Calculated properties

formula; functional; result
the insertion of BF into H3CH2Si-NH2; ωB97M-V (PySCF, def2-TZVPD); ΔE‡_ins 18.77 kJ mol⁻¹
insertion SiCl(OH) + H3Si–SiH3 → H3Si–SiCl(OH)–SiH3; MP2 (PySCF); ΔE‡_ins 98.91 kJ mol⁻¹
insertion SiH2 + H3Si–PH2 → H3Si–SiH2–PH2; CCSD(T) at the basis limit; "ΔE‡_ins -16.03 kJ mol⁻¹; energy of reaction -226.43 kJ mol⁻¹"
insertion Al(CH3) + H3Si–SiH2OH → H3Si–Al(CH3)–SiH2OH; CCSD(T) at the basis limit; "ΔE‡_ins 61.61 kJ mol⁻¹; energy of reaction -105.94 kJ mol⁻¹; singlet-to-triplet excitation energy of the inserting species 205.22 kJ mol⁻¹"
insertion Al(SiH3) + H3Si–SiH2Cl → H3Si–Al(SiH3)–SiH2Cl; CCSD(T) at the basis limit; "ΔE‡_ins 17.85 kJ mol⁻¹; energy of reaction -125.89 kJ mol⁻¹; singlet-to-triplet excitation energy of the inserting species 142.10 kJ mol⁻¹"